With r²SCAN, we obtain for Si: the Si(001) surface with 2 F and 1 O added, structure 158006 an E − E$_{start}$ of -2.59 eV.